Computed values

LaY2Co2B2N3 in #139 / PBEsol / density of states within about 0.2 eV of the Fermi level 0.292 states/eV per atom
copper tin phosphide Cu2SnP2 in #122 / r2SCAN / volume 18 Å³/atom